HSE06 on r2SCAN geometries gives an O atom (neighbours Ga at 1.83 Å (which has 3 O), Zn at 1.95 Å (4 O), Zn at 2.01 Å (4 O); 3.25 Å from the defect) at an O vacancy (charge +1; the missing O was bonded to 1 Ga and 3 Zn; nearest metals Ga at 1.7 Å, Zn at 1.8 Å, Zn at 2.6 Å, Zn at 2.6 Å and Zn at 3.5 Å) in amorphous ternary oxide containing gallium and zinc in a mole ratio of 1 to 2 (remark: a learned potential made the glass; this form is never the stable one in HSE06) a l = 0 component of the spin population in the atom's PAW augmentation sphere of 0.005 electrons and an atomic p spin population (PAW sphere) of 0.059 electrons. PBEsol ΔSCF on r2SCAN geometries predicts that a N-on-O antisite defect neighboring an O-on-N antisite defect (NO–ON) in sinoite (Si2N2O) (charge 0, atom: Si with 4 N at 1.63 to 1.75 Å, 1.6 Å from the defect) (remark: such values missed their lab check; the frozen core may make Si's shifts 10 to 20% too large) has a Si 2p binding energy shift with respect to the pristine bulk of -1.13 eV. DD-PBE0 on HSE06 geometries predicts that a vacant Si site neighboring an interstitial H atom (Va_Si–H_i) in zinc blende SiGe (an ordered alloy, charge -1, spin 1, about C3v symmetry, nucleus: Ge with 4 Si at 2.40 Å, 4.06 Å from the atom with the most spin, mean of 3 alike) has a N↑ − N↓ in the atom's Voronoi cell of 0.025 electrons. r2SCAN+rVV10//rev-vdW-DF2 gives adsorbed CH3CH2CH2CH3 on Al-terminated Al3Ti(110) (remark: the same calculation in rev-vdW-DF2 missed its lab check on binding energies) a harmonic ΔG_ads at 200 °C, 10 Pa of 0.78 eV, a harmonic ΔG_ads at 300 °C, 10 Pa of 1.00 eV and a harmonic ΔG_ads at 400 °C, 10 Pa of 1.22 eV. r2SCAN+rVV10 predicts that Hf0.5Zr0.5O2 in the monoclinic P21/c phase with cation-site fractions of 3.12% Ga and 3.12% Sc and a compensating O-site vacancy fraction of 1.56% (zero external stress, random alloy modelled by one Hf15Zr15GaScO63 SQS) (remark: not checked against measurements) has a ΔE vs. Pca2_1 of -38.0 meV per formula unit. LAK + Boltzmann transport with a constant relaxation time gives Rh2Al9 in P21/c (r2SCAN structure, axes a < b < c) (remark: the same calculation in r2SCAN missed its lab check on Hall coefficients for a constant mean free path) an orientation-averaged normal Hall coefficient at 295 K (low field, negative for n-type conduction) of 2.60 ×10⁻¹⁰ m³/C. LDA predicts that wurtzite AlN with 16.7% Mg and 16.7% Si on the cation sublattice ((0001) film, ε_xx = ε_yy = +3%, single SQS cell (Al32Mg8Si8N48)) (remark: the same calculation in r2SCAN+rVV10 missed its lab check) has a square of the thickness-mode electromechanical coupling factor k_t of 18.4 %. r²SCAN predicts that Se at a substitutional site neighboring an interstitial H atom (Se_Si–H_i) in diamond cubic Si (+1 charge state, C_3v configuration) has a d(H–Si) at the defect (64-atom host supercell, 1 k-point) of 1.520 Å and a total magnetic moment (spin contribution) of 0 μ_B.